DFT results

crystal & space group & method & remark & formation energy [eV per atom] \\
\hline
KLuTe2 & R-3m & r²SCAN & - & -1.59 \\
Ba2PdCu & R3m & MACE-MPA-0 (machine-learned potential) & - & -0.33 \\
Ta3ZrTi2N6 & P4/mmm & HSE06 & - & -1.38 \\
Nb5Zn & Cmmm & HSE06 & - & 0.00 \\
Ba2ZnSi & R3m & PET-OMAD-S (machine-learned potential) & - & -0.32 \\
AsSeCl & R3m & rev-vdW-DF2 & - & -0.46 \\
ordered Cs0.75Rb0.25Br & Cmmm & r²SCAN & - & -2.10 \\
Sb4O4SeS & Pm & SCAN+rVV10 & - & -0.95 \\
WAu5 & Cmmm & BLYP & doubtful: it includes the strain energy of another functional's geometry & 0.44 \\
Cu3AsTe4 & I-42m & HSE06 & - & -0.13 \\
Sr2Zn4GaSnGe2 & Amm2 & r²SCAN & - & -0.42 \\
Nb3B2 & P4/mbm & r2SCAN+D3(BJ)+SOC & - & -0.73 \\
AuCd2GaTe4 & I-42m & r²SCAN & - & -0.40 \\
ordered CGe0.4Si0.6 & Imm2 & LDA & - & 0.69 \\
LiSnP & P3m1 & LDA & - & -0.33 \\
LiAgGa2Se3Te & P1 & N12 & doubtful: it includes the strain energy of another functional's geometry & -0.57 \\
NaCaMgInBr6 & R3 & PBEsol & - & -1.59 \\
LaYGaIn & F-43m & PET-OMAD-S (machine-learned potential) & - & -0.54 \\
K2Pd3Se4 & Fmmm & PBEsol & - & -0.69 \\
NbRhSi & F-43m & rSCAN & - & -0.71 \\
Be2Si2P3Sb & C2 & r²SCAN & - & -0.28 \\
RbZnLuBr6 & P312 & HSE06 & - & -1.72 \\
TiTaAl2 & Cmmm & HSE06 & doubtful: it includes the strain energy of another functional's geometry & -0.40 \\
Nb3IrPt2 & P4/mmm & PBEsol & - & -0.64 \\
CsSnFBr2 & P2_1/m & PET-MAD-S 1.6+D3(BJ) (machine-learned potential) & - & -1.95 \\
MgCd3SeTe3 & R3m & PBEsol & - & -0.56 \\
Ga2Al2Sb3P7 & Imm2 & r²SCAN & - & -0.08 \\
CaZnCN & P4/nmm & HSE06 & doubtful: it includes the strain energy of another functional's geometry & -0.12 \\
Ti3W2Si2C7 & R3m & SevenNet-l3i5 (machine-learned potential) & - & 0.03 \\
VMoWS4 & Cm & r²SCAN & not the ground state & -0.91 \\
Cs2MgH4 & I4/mmm & r2SCAN-L & - & -0.33 \\
CoAgCu3 & R3m & vdW-DF-C09 & doubtful: it includes the strain energy of another functional's geometry & 0.21 \\